Relaxed structures from a DFT study of interstitial N near the interface of SiO2 on Si3N4

They can include metastable forms and reference structures, such as a clean host or a free molecule. Learned potentials proposed many of the starting structures, and made any amorphous part.

A periodic cell (H11N82O75Si97, charge +1), relaxed in r2SCAN:
265
Lattice="11.3 0 0 0 11.3 0 0.0291 0.0511 25.4063" pbc="T T T"
O 6.312 10.151 0.133
Si 6.881 8.631 0.235
N 1.806 6.481 0.332
Si 3.221 9.739 0.292
O 10.514 10.598 0.32
O 9.019 5.896 0.37
N 10.729 7.878 0.436
Si 9.648 2.266 0.677
O 5.007 5.938 0.791
N 4.196 8.375 0.812
O 11.09 2.972 0.947
N 1.682 9.28 0.867
Si 1.16 2.037 1.048
Si 6.136 4.812 1.07
N 3.785 11.157 1.078
N 8.311 3.103 1.276
Si 3.492 3.842 1.312
Si 5.518 10.925 1.27
Si 10.026 6.623 1.404
N 6.277 1.05 1.609
O 2.565 2.555 1.666
N 5.102 3.526 1.718
N 9.28 0.883 1.834
N 6.642 7.98 1.835
Si 10.636 11.137 1.876
N 11.225 5.527 2.004
Si 1.549 6.147 1.952
Si 7.786 1.601 2.064
N 0.683 0.906 2.219
N 2.74 4.98 2.331
N 7.121 5.29 2.432
Si 5.039 8.429 2.367
Si 1.317 9.207 2.563
Si 5.532 2.171 2.715
Si 8.047 3.896 2.779
N 5.212 10.069 2.795
Si 7.411 6.932 2.939
N 9.163 7.1 2.92
H 10.283 9.067 2.933
N 10.995 9.787 2.861
Si 3.764 11.037 2.873
N 1.496 7.559 3.066
N 7.094 2.555 3.409
Si 10.995 4.642 3.45
H 3.661 6.88 3.466
N 2.391 10.202 3.506
N 4.316 1.284 3.621
N 0.892 3.454 3.746
N 9.492 3.888 3.73
N 4.431 7.492 3.691
Si 0.722 1.723 3.825
Si 2.403 4.265 3.843
H 9.708 1.782 4.032
N 10.484 1.327 4.482
Si 9.688 6.749 4.56
N 6.858 7.323 4.604
N 2.442 5.694 4.727
N 11.184 6.015 4.655
Si 1.365 6.943 4.71
N 1.97 1.167 4.901
N 3.448 3.544 4.995
Si 3.542 1.879 5.094
Si 1.904 10.742 5.087
H 7.43 2.434 5.23
N 8.516 5.56 5.241
Si 5.255 7.193 5.163
Si 9.06 3.973 5.441
N 0.345 10.446 5.691
Si 10.308 0.347 5.81
N 9.28 7.82 5.863
N 8.091 2.687 5.977
Si 3.312 5.002 5.963
N 4.875 5.679 6.044
Si 7.817 6.87 5.978
N 1.855 7.732 6.199
N 3.084 10.171 6.232
H 10.94 4.915 6.336
N 8.954 10.717 6.317
H 5.577 10.672 6.393
N 10.248 4.228 6.626
N 5.073 8.276 6.557
N 4.215 1.545 6.661
Si 3.351 8.553 6.785
Si 9.326 9.114 6.928
Si 4.312 11.145 6.954
N 10.773 0.887 7.35
N 2.257 5.2 7.358
N 7.011 6.586 7.438
Si 0.394 10.667 7.396
Si 5.807 5.289 7.461
Si 7.489 2.496 7.575
N 6.091 3.567 7.64
Si 1.81 6.829 7.731
N 7.72 9.189 7.777
Si 8.025 10.926 7.795
N 6.83 0.876 7.927
Si 6.344 8.17 7.895
N 10.788 9.322 7.973
Si 4.694 2.572 8.059
N 1.635 0.23 8.198
N 0.579 3.177 8.297
Si 10.245 3.807 8.265
N 3.163 7.719 8.313
Si 0.535 1.503 8.519
N 8.935 2.728 8.552
Si 1.972 4.096 8.625
N 4.239 10.851 8.671
N 3.279 3.115 8.837
N 4.895 5.567 8.861
N 0.584 6.995 8.945
Si 5.67 0.387 9.226
N 8.921 11.204 9.242
Si 0.265 8.65 9.337
Si 4.286 7.043 9.449
N 5.593 8.179 9.479
Si 2.638 11 9.467
N 10.201 4.917 9.558
H 5.221 4.987 9.628
Si 9.407 1.519 9.711
N 5.13 1.893 9.663
N 1.729 9.566 9.898
N 11.122 1.402 10.109
N 1.693 4.854 10.148
H 9.344 4.917 10.093
Si 0.234 5.78 10.195
N 6.442 10.651 10.295
Si 3.61 2.324 10.386
N 2.504 1.01 10.642
Si 8.014 11.174 10.694
N 10.912 8.751 10.919
Si 5.794 9.172 10.874
N 8.334 1.583 11.024
N 3.827 6.544 11.031
H 8.783 7.147 11.017
Si 2.922 5.055 11.33
Si 1.176 9.295 11.511
Si 0.744 1.092 11.609
N 3.765 3.565 11.613
N 11.131 6.291 11.818
Si 9.955 7.606 11.776
N 4.376 9.231 11.929
O 6.929 8.723 11.971
Si 3.722 7.67 12.333
N 8.583 10.725 12.252
N 0.989 10.758 12.325
N 1.995 8.028 12.416
Si 8.918 1.126 12.55
N 10.549 1.484 12.698
O 1.709 2.224 12.712
O 2.185 5.408 12.75
O 5.643 4.763 12.916
Si 1.116 6.622 12.931
Si 7.321 9.928 13.036
N 5.987 11.065 13.072
Si 4.544 3.572 13.189
N 9.598 8.202 13.34
Si 4.508 10.267 13.379
H 10.139 9.042 13.529
O 5.357 2.255 13.583
N 4.634 7.058 13.747
O 3.191 11.172 13.688
O 7.939 1.593 13.771
N 1.181 2.766 13.879
Si 6.008 5.984 13.914
O 7.456 6.77 13.914
Si 1.626 10.743 13.901
Si 6.398 1.131 14.021
Si 11.158 1.713 14.216
O 3.548 3.752 14.518
O 0.795 6.841 14.516
Si 8.398 7.97 14.546
O 1.518 9.364 14.697
N 7.507 9.447 14.681
O 0.646 0.397 14.765
N 4.778 9.523 14.939
O 10.244 2.342 15.344
Si 2.219 3.193 15.272
O 6.166 5.167 15.318
Si 4.472 7.888 15.261
O 6.259 0.516 15.529
Si 1.498 7.963 15.478
Si 6.213 10.167 15.68
O 3.013 7.539 15.846
O 9.116 7.791 15.981
O 2.395 1.798 16.134
O 1.329 4.196 16.244
O 5.605 7.394 16.339
Si 6.313 5.967 16.714
O 10.467 5.765 16.807
Si 10.201 2.017 16.927
O 0.787 8.2 16.9
O 8.716 1.497 17.19
Si 9.289 6.788 17.237
Si 1.677 0.883 17.338
O 0.071 1 17.331
O 7.809 6.105 17.325
O 6.13 9.927 17.289
Si 0.161 4.62 17.362
O 1.937 10.562 17.45
O 10.491 3.38 17.709
O 5.461 5.123 17.754
Si 1.198 9.242 18.092
O 4.7 2.773 18.353
Si 7.938 1.763 18.574
O 7.278 3.242 18.599
O 2.278 1.604 18.658
Si 5.802 3.901 18.738
O 9.668 7.49 18.665
O 11.077 9.7 18.729
Si 5.802 10.746 18.656
O 4.343 0.133 18.772
O 6.79 0.691 18.753
O 0.71 5.09 18.8
Si 3.83 1.637 19.111
O 2.1 8.414 19.181
Si 9.968 8.838 19.544
O 9.039 1.472 19.712
O 8.548 9.569 19.772
O 6.014 9.825 19.977
O 5.733 4.604 20.184
O 3.846 6.563 20.196
Si 0.758 4.961 20.423
Si 2.509 7.467 20.454
O 3.919 2.104 20.654
O 1.847 3.797 20.693
O 1.31 6.432 20.876
Si 7.37 9.839 20.871
O 10.603 8.743 21.049
Si 4.838 5.61 21.079
O 10.662 4.533 21.208
Si 8.967 0.987 21.252
Si 3.136 3.24 21.493
O 7.669 11.319 21.515
O 10.245 0.068 21.615
O 2.879 8.44 21.71
O 8.958 2.417 22.022
O 3.979 4.548 21.964
O 5.799 6.526 21.982
O 7.287 8.708 22.027
Si 10.843 9.958 22.127
Si 10.052 3.563 22.409
O 1.123 10.263 22.357
O 2.665 2.459 22.804
Si 6.818 7.398 22.873
Si 2.192 9.202 22.946
O 11.29 2.689 22.955
O 8.107 6.497 23.281
O 10.135 9.462 23.493
Si 1.403 2.939 23.655
O 9.359 4.345 23.664
O 1.448 4.621 23.738
O 1.273 8.146 23.78
O 3.682 6.555 23.994
O 3.227 9.821 24.049
Si 8.354 5.364 24.423
N 6.121 7.787 24.395
Si 2.543 5.508 24.558
H 9.564 1.82 24.716
O 1.486 1.888 24.894
O 6.938 4.774 25.014
Si 4.707 7.174 25.124
Si 9.969 9.277 25.081
O 3.366 4.249 25.172
Si 1.081 7.998 25.371
O 8.455 8.891 25.368

A periodic cell (H11N82O75Si97, charge -1, net moment 2 μB), relaxed in r2SCAN:
265
Lattice="11.3 0 0 0 11.3 0 0.0291 0.0511 25.4063" pbc="T T T"
O 6.326 10.149 0.132
Si 6.89 8.626 0.239
N 1.817 6.477 0.334
Si 3.232 9.743 0.299
O 10.518 10.592 0.318
O 8.998 5.92 0.377
N 10.741 7.865 0.416
Si 9.649 2.256 0.685
O 4.998 5.941 0.808
N 4.206 8.379 0.81
O 11.106 2.946 0.923
N 1.692 9.276 0.863
Si 1.173 2.011 1.054
Si 6.129 4.817 1.101
N 3.8 11.158 1.077
N 8.327 3.108 1.292
Si 3.494 3.83 1.318
Si 5.534 10.924 1.274
Si 10.03 6.623 1.407
N 6.29 1.053 1.608
O 2.578 2.535 1.663
N 5.102 3.523 1.73
N 9.281 0.872 1.83
N 6.651 7.972 1.827
Si 10.637 11.128 1.883
N 11.224 5.508 1.988
Si 1.546 6.137 1.954
Si 7.797 1.607 2.078
N 0.693 0.884 2.217
N 2.73 4.962 2.325
N 7.127 5.291 2.44
Si 5.053 8.425 2.373
Si 1.326 9.195 2.565
Si 5.54 2.166 2.724
Si 8.06 3.902 2.807
N 11.002 9.768 2.846
N 5.231 10.066 2.791
N 9.178 7.113 2.899
Si 3.779 11.028 2.874
Si 7.422 6.936 2.955
H 10.291 9.052 2.951
N 1.502 7.546 3.064
N 7.096 2.556 3.414
Si 11.007 4.615 3.446
H 3.654 6.897 3.484
N 2.407 10.189 3.491
N 4.329 1.27 3.62
N 0.906 3.425 3.735
N 9.52 3.845 3.73
N 4.438 7.497 3.693
Si 0.732 1.694 3.837
Si 2.41 4.246 3.846
H 9.745 1.851 4.116
N 10.494 1.273 4.464
Si 9.69 6.713 4.537
N 11.196 5.993 4.63
N 6.865 7.383 4.584
N 2.457 5.675 4.721
Si 1.376 6.922 4.719
N 1.991 1.141 4.897
N 3.466 3.526 4.981
Si 3.556 1.864 5.098
N 8.472 5.542 5.118
Si 1.93 10.712 5.09
H 7.459 2.436 5.239
Si 5.283 7.213 5.167
Si 9.072 4.008 5.46
N 0.368 10.398 5.661
Si 10.321 0.298 5.803
N 9.305 7.768 5.847
Si 7.824 6.838 5.928
N 8.133 2.681 5.972
Si 3.347 4.991 5.955
N 4.911 5.662 6.017
N 1.885 7.701 6.202
N 3.135 10.133 6.196
H 5.642 10.697 6.253
N 8.968 10.66 6.301
H 10.893 4.991 6.384
N 5.113 8.278 6.561
N 4.245 1.524 6.65
N 10.221 4.281 6.65
Si 3.395 8.518 6.789
Si 9.342 9.061 6.908
Si 4.391 11.109 6.881
N 10.782 0.817 7.339
N 2.309 5.16 7.354
Si 5.846 5.256 7.431
N 7.045 6.549 7.402
Si 0.408 10.614 7.373
Si 7.551 2.456 7.575
N 6.138 3.53 7.629
Si 1.853 6.783 7.733
N 7.756 9.14 7.783
Si 8.078 10.875 7.814
N 6.881 0.833 7.91
Si 6.375 8.13 7.88
N 10.811 9.26 7.937
N 1.684 0.173 8.131
Si 4.737 2.546 8.054
N 0.648 3.115 8.237
Si 10.312 3.75 8.239
N 3.202 7.672 8.307
Si 0.571 1.455 8.455
N 9.015 2.651 8.527
Si 1.998 4.042 8.613
N 4.325 10.784 8.594
N 4.947 5.529 8.839
N 3.334 3.096 8.857
N 0.601 6.935 8.92
Si 5.726 0.346 9.199
Si 0.282 8.592 9.301
N 8.952 11.132 9.277
Si 4.324 6.997 9.437
Si 2.711 10.885 9.352
N 5.641 8.13 9.48
N 5.182 1.85 9.647
N 10.234 4.847 9.556
H 5.289 4.957 9.603
Si 9.482 1.445 9.702
N 1.751 9.511 9.857
N 11.186 1.285 10.06
N 1.716 4.822 10.126
H 9.467 4.663 10.187
Si 0.25 5.727 10.183
N 6.472 10.631 10.305
Si 3.675 2.285 10.381
N 2.654 0.88 10.546
Si 8.043 11.18 10.729
N 10.915 8.698 10.872
Si 5.843 9.136 10.865
N 8.326 1.599 10.956
N 3.855 6.477 11.011
H 8.791 7.083 10.977
Si 1.054 0.948 11.326
Si 2.915 5.004 11.321
Si 1.176 9.246 11.467
N 3.678 3.477 11.672
Si 9.958 7.558 11.733
N 11.144 6.254 11.804
N 4.413 9.145 11.9
O 7.003 8.766 11.97
N 0.935 10.736 12.216
Si 3.72 7.603 12.306
O 1.129 2.083 12.44
N 2.006 8.012 12.417
N 8.548 10.887 12.364
Si 8.679 1.353 12.6
O 2.224 5.429 12.74
Si 1.108 6.596 12.929
N 10.051 2.204 12.953
O 5.577 4.633 13.006
Si 7.315 9.973 13.063
N 5.923 11.037 13.073
Si 4.377 3.536 13.303
N 9.545 8.195 13.274
Si 4.469 10.192 13.334
H 10.118 9.006 13.496
O 3.15 11.085 13.585
O 7.585 1.797 13.717
O 4.989 2.114 13.698
N 4.617 6.993 13.74
Si 1.543 10.855 13.805
Si 0.155 2.172 13.901
Si 5.979 5.91 13.923
O 7.416 6.724 13.866
Si 6.172 1.112 14.047
N 0.941 3.603 14.403
O 0.759 0.728 14.533
O 0.718 6.91 14.483
Si 8.361 7.93 14.486
O 3.496 3.869 14.666
N 7.469 9.408 14.687
O 1.279 9.508 14.669
N 4.742 9.481 14.908
Si 4.415 7.857 15.224
O 10.387 2.39 15.264
O 6.192 5.158 15.356
Si 1.395 8.078 15.407
O 6.178 0.462 15.547
Si 2.163 3.448 15.556
O 2.913 7.636 15.737
Si 6.162 10.114 15.668
O 9.105 7.724 15.909
O 2.366 1.943 16.261
O 5.494 7.362 16.357
Si 6.278 5.98 16.737
Si 10.296 2.06 16.8
O 1.616 4.45 16.772
O 10.439 5.749 16.875
O 0.757 8.258 16.881
O 8.78 1.615 17.133
Si 9.267 6.798 17.223
O 0.058 0.941 17.294
O 6.075 9.872 17.283
Si 1.66 0.919 17.356
O 7.761 6.171 17.368
Si 0.187 4.701 17.54
O 1.971 10.585 17.459
O 10.655 3.341 17.728
O 5.444 5.119 17.779
Si 1.205 9.274 18.078
O 4.68 2.77 18.363
Si 7.985 1.776 18.51
O 6.865 0.655 18.633
O 7.263 3.229 18.613
O 9.64 7.56 18.626
Si 5.825 10.751 18.628
O 2.248 1.552 18.742
Si 5.789 3.888 18.747
O 11.099 9.741 18.748
O 4.382 0.156 18.806
O 0.457 5.272 19.021
Si 3.808 1.638 19.128
O 2.072 8.402 19.186
Si 9.978 8.872 19.528
O 9.034 1.479 19.701
O 8.566 9.609 19.787
O 6.034 9.846 19.968
O 5.715 4.595 20.199
O 3.841 6.583 20.203
Si 2.514 7.501 20.481
Si 0.712 5.045 20.584
O 3.904 2.146 20.663
O 1.8 3.847 20.724
Si 7.377 9.853 20.873
O 1.354 6.482 21.038
O 10.606 8.749 21.042
Si 4.826 5.617 21.079
Si 8.965 0.996 21.236
O 10.646 4.604 21.396
Si 3.102 3.27 21.494
O 7.664 11.334 21.522
O 10.239 0.072 21.613
O 2.922 8.507 21.703
O 8.959 2.418 22.027
O 3.953 4.572 21.972
O 5.797 6.531 21.977
O 7.293 8.706 22.022
Si 10.844 9.963 22.121
O 1.122 10.275 22.361
Si 10.031 3.549 22.497
O 2.645 2.464 22.796
Si 6.821 7.394 22.872
Si 2.206 9.228 22.949
O 11.27 2.663 23.022
O 8.096 6.465 23.278
O 10.145 9.459 23.488
Si 1.401 2.924 23.683
O 9.316 4.293 23.753
O 1.447 4.607 23.763
O 1.304 8.154 23.776
O 3.693 6.547 23.999
O 3.236 9.848 24.054
N 6.126 7.782 24.394
Si 8.326 5.36 24.456
Si 2.554 5.5 24.568
H 9.544 1.803 24.729
O 1.522 1.857 24.902
O 6.911 4.773 25.035
Si 4.713 7.173 25.134
Si 9.979 9.27 25.078
O 3.38 4.238 25.173
O 8.462 8.884 25.348
Si 1.096 7.996 25.368

A periodic cell (H11N82O75Si97, charge -3), relaxed in r2SCAN:
265
Lattice="11.3 0 0 0 11.3 0 0.0291 0.0511 25.4063" pbc="T T T"
O 6.318 10.151 0.129
Si 6.882 8.627 0.242
N 1.809 6.479 0.34
Si 3.224 9.737 0.294
O 10.507 10.596 0.321
O 8.979 5.942 0.379
N 10.731 7.869 0.425
Si 9.643 2.262 0.688
O 4.995 5.945 0.811
N 4.199 8.379 0.814
O 11.101 2.951 0.916
N 1.683 9.277 0.861
Si 1.166 2.014 1.052
Si 6.124 4.821 1.107
N 3.793 11.157 1.064
N 8.324 3.116 1.294
Si 3.486 3.835 1.319
Si 5.524 10.928 1.269
Si 10.018 6.628 1.418
N 6.284 1.059 1.596
O 2.574 2.537 1.654
N 5.096 3.527 1.727
N 9.272 0.877 1.829
N 6.646 7.975 1.829
Si 10.63 11.135 1.889
N 11.214 5.512 1.988
Si 1.537 6.141 1.962
Si 7.789 1.614 2.076
N 0.683 0.89 2.213
N 2.72 4.964 2.322
N 7.121 5.295 2.443
Si 5.048 8.429 2.378
Si 1.322 9.2 2.569
Si 5.531 2.168 2.72
Si 8.056 3.907 2.815
N 10.996 9.772 2.844
N 5.224 10.074 2.783
N 9.171 7.119 2.904
Si 3.769 11.035 2.871
Si 7.416 6.941 2.966
H 10.284 9.062 2.972
N 1.496 7.55 3.066
N 7.086 2.56 3.406
Si 11.002 4.621 3.452
H 3.644 6.911 3.49
N 2.399 10.198 3.485
N 4.321 1.276 3.604
N 0.9 3.429 3.728
N 9.515 3.852 3.732
N 4.437 7.501 3.692
Si 0.726 1.698 3.844
Si 2.405 4.25 3.85
H 9.744 1.86 4.155
N 10.496 1.271 4.474
Si 9.688 6.719 4.549
N 11.194 5.998 4.625
N 6.859 7.389 4.583
N 2.454 5.68 4.716
Si 1.376 6.927 4.733
N 1.994 1.146 4.881
N 3.464 3.532 4.971
Si 3.555 1.869 5.101
N 8.47 5.552 5.12
Si 1.928 10.717 5.101
H 7.467 2.44 5.228
Si 5.274 7.22 5.177
Si 9.074 4.018 5.474
N 0.375 10.41 5.677
Si 10.339 0.313 5.839
N 9.308 7.776 5.848
Si 7.823 6.853 5.935
N 8.142 2.683 5.957
Si 3.339 4.994 5.963
N 4.902 5.67 6.008
N 1.882 7.703 6.207
N 3.134 10.133 6.18
H 5.626 10.716 6.157
N 8.983 10.663 6.291
H 10.906 4.987 6.406
N 4.25 1.526 6.628
N 5.107 8.289 6.554
N 10.227 4.279 6.658
Si 3.392 8.531 6.808
Si 9.36 9.072 6.922
Si 4.404 11.108 6.859
N 2.296 5.152 7.349
N 10.801 0.828 7.369
Si 5.84 5.256 7.426
N 7.035 6.555 7.394
Si 0.423 10.625 7.405
Si 7.537 2.455 7.559
N 6.134 3.54 7.579
Si 1.851 6.777 7.745
N 7.753 9.142 7.756
Si 8.066 10.884 7.788
N 6.871 0.829 7.852
Si 6.368 8.14 7.88
N 10.823 9.258 7.943
Si 4.739 2.55 8.052
N 1.693 0.17 8.169
N 0.651 3.103 8.249
Si 10.319 3.734 8.253
N 3.206 7.66 8.304
Si 0.589 1.443 8.539
N 8.984 2.672 8.518
N 4.348 10.752 8.542
Si 2.007 4.025 8.626
N 3.346 3.089 8.848
N 4.945 5.525 8.832
N 0.6 6.936 8.921
Si 5.71 0.342 9.17
N 8.928 11.146 9.241
Si 0.305 8.6 9.322
Si 4.326 6.988 9.447
Si 2.728 10.918 9.424
N 5.641 8.12 9.467
N 5.24 1.875 9.602
N 10.248 4.841 9.56
H 5.233 4.912 9.586
Si 9.436 1.461 9.694
N 1.753 9.508 9.875
N 11.125 1.329 10.084
N 1.732 4.83 10.123
H 9.453 4.705 10.169
Si 0.266 5.725 10.192
N 6.46 10.617 10.269
Si 3.696 2.222 10.393
N 2.814 0.824 10.567
Si 8.022 11.172 10.702
N 10.905 8.704 10.873
Si 5.833 9.132 10.853
N 8.32 1.572 10.975
N 3.866 6.48 11.017
H 8.801 7.068 10.987
Si 2.936 4.984 11.327
Si 1.155 9.303 11.491
N 3.737 3.487 11.635
Si 0.47 1.111 11.715
Si 9.971 7.556 11.736
N 11.155 6.254 11.807
O 6.984 8.721 11.949
N 4.423 9.147 11.895
Si 3.713 7.619 12.306
N 0.857 10.739 12.295
N 8.569 10.781 12.286
N 2.003 8.023 12.396
Si 8.84 1.222 12.582
O 1.419 2.043 12.615
N 10.422 1.624 12.703
O 2.232 5.428 12.733
Si 1.13 6.604 12.929
O 5.563 4.662 13.01
Si 7.324 9.942 13.021
N 5.967 11.04 13.042
Si 4.368 3.525 13.294
N 9.567 8.169 13.288
Si 4.501 10.219 13.31
H 10.115 9.004 13.483
O 3.203 11.113 13.54
O 7.732 1.74 13.661
O 5.117 2.16 13.673
N 4.617 7.023 13.755
Si 1.61 10.888 13.82
Si 5.962 5.919 13.935
O 7.415 6.723 13.903
Si 6.281 1.133 13.986
Si 0.145 2.096 14.041
O 0.784 6.921 14.493
Si 8.368 7.939 14.49
O 3.454 3.837 14.616
O 0.887 0.683 14.701
N 0.672 3.523 14.706
N 7.486 9.418 14.656
O 1.447 9.496 14.664
N 4.773 9.515 14.905
O 10.074 1.88 15.11
Si 4.449 7.892 15.239
O 6.169 5.163 15.373
Si 1.466 8.088 15.414
O 6.255 0.496 15.5
Si 2.072 3.458 15.514
Si 6.201 10.158 15.637
O 2.972 7.64 15.818
O 9.09 7.797 15.933
O 2.457 1.989 16.306
O 5.562 7.402 16.358
Si 10.216 1.994 16.664
Si 6.318 6.001 16.735
O 1.737 4.509 16.83
O 10.534 5.873 16.809
O 0.768 8.304 16.863
O 8.749 1.539 17.209
Si 9.311 6.824 17.199
O 0.061 1.046 17.335
Si 1.662 0.985 17.32
O 7.821 6.151 17.339
O 6.128 9.949 17.27
O 10.5 3.416 17.387
Si 0.199 4.675 17.36
O 1.959 10.637 17.46
O 5.499 5.176 17.823
Si 1.201 9.326 18.049
O 4.702 2.8 18.371
Si 7.994 1.797 18.567
O 9.643 7.57 18.634
Si 5.833 10.787 18.626
O 7.283 3.259 18.659
O 11.093 9.765 18.747
O 4.384 0.18 18.792
O 6.854 0.699 18.77
O 2.241 1.565 18.758
Si 5.807 3.915 18.759
O 0.317 5.084 18.95
Si 3.801 1.665 19.101
O 2.065 8.439 19.168
Si 9.981 8.886 19.517
O 9.041 1.528 19.774
O 8.569 9.624 19.799
O 6.026 9.845 19.956
O 5.703 4.6 20.227
O 3.815 6.586 20.185
Si 2.467 7.486 20.426
Si 0.646 4.989 20.491
O 3.901 2.164 20.652
O 1.759 3.828 20.724
O 1.287 6.451 20.898
Si 7.365 9.856 20.863
O 10.604 8.764 21.041
Si 4.793 5.626 21.072
Si 8.947 1 21.283
O 10.609 4.582 21.39
Si 3.076 3.273 21.472
O 7.654 11.321 21.553
O 10.228 0.084 21.66
O 2.859 8.453 21.695
O 3.904 4.591 21.963
O 5.753 6.544 21.986
O 7.274 8.701 22.014
O 8.925 2.403 22.112
Si 10.834 9.965 22.128
O 1.113 10.272 22.381
Si 10.014 3.548 22.51
O 2.636 2.472 22.79
Si 6.798 7.396 22.865
Si 2.184 9.199 22.943
O 11.259 2.667 23.033
O 8.071 6.46 23.271
O 10.139 9.447 23.495
Si 1.395 2.929 23.678
O 9.323 4.311 23.772
O 1.435 4.61 23.777
O 1.278 8.137 23.781
O 3.682 6.552 24.007
O 3.227 9.813 24.045
N 6.118 7.785 24.396
Si 8.316 5.369 24.46
Si 2.545 5.503 24.574
H 9.534 1.808 24.733
O 1.518 1.861 24.899
O 6.903 4.775 25.038
Si 4.706 7.176 25.138
Si 9.973 9.272 25.085
O 3.38 4.245 25.173
Si 1.085 7.994 25.374
O 8.453 8.89 25.351
